DFT results

Mo1 Nb1 S4, nanosheet; LDA (remark: doubtful); density of states within about 0.4 eV of the Fermi level: 0.461 states/eV per atom
YScO3 [Pnma], (100) surface, 5.7 Å film; PET-OMat-S (machine-learned potential); surface energy: 1.21 J/m²
La1 Na1 O2 [#166], (11-20) facet, 7.3-Å-thick slab; PBE+D3; calculated smallest direct gap: 2.961 eV
Al4In2TeSe3S2, sheet; r²SCAN+D4 (remark: doubtful); ionization potential: 6.21 eV
Mo1 N2 W1 [#194], neutral nitrogen vacancy (VN), calculated in a cell of 32 atoms; PBEsol; density of states within about 0.4 eV of the Fermi level: 0.400 states/eV per atom
CoFe, (110) film, about 8 Å thick, with Ti for the outermost Fe; r²SCAN (remark: doubtful); work function: 4.28 eV
Ni1 Si1 Ta1 [#216], (110) facet, 9.9-Å-thick slab; PBEsol; work function: 4.81 eV
Mo2 Ta2 W1 [#12], (100) facet, 6.5-Å-thick slab; PBEsol; work function: 4.10 eV
Mo3 S6 Se2 W1 [#8]; HSE06@PBE; calculated widest gap near the Fermi level: 1.354 eV; calculated gap between filled and empty levels: 1.354 eV
h-MgO [P63/mmc], (10-10) surface, 18.3 Å film; HSE06; calculated band gap: 4.54 eV [experimental value: bulk MgO (phase not stated): band gap 7.8 eV (bulk value, approximate)]
C2 Ta1 Zr1 [#123], (110) facet, 9.2-Å-thick slab; PBEsol (remark: doubtful: it includes the strain energy of another functional's geometry); surface energy: 1.65 J/m²
As2 In4 N1 Sb1 [#6]; PET-MAD-S 1.6 (machine-learned potential); volume: 25.9 Å³ per atom
Ga2 S3 [#167]; PBE; elastic constant C44: 16.84 GPa; Poisson's ratio (Hill average): 0.355; longitudinal speed of sound in a polycrystal: 5.348 km/s; transverse speed of sound in a polycrystal: 2.534 km/s; elastic Debye temperature: 319.6 K
Hf3 P8 Si3 [#44], neutral phosphorus vacancy (VP) (site 3 of 4), calculated in a cell of 28 atoms; LDA; density of states within about 0.4 eV of the Fermi level: 0.360 states/eV per atom
C8 Hf5 Nb3 [#123]; PET-OMat-S (machine-learned potential); elastic constant C44: 142.6 GPa
Ag1 Cu3 O2 [#166], (0001) facet, 12.5-Å-thick slab; MACE-MPA-0 (machine-learned potential); surface energy: 0.29 J/m²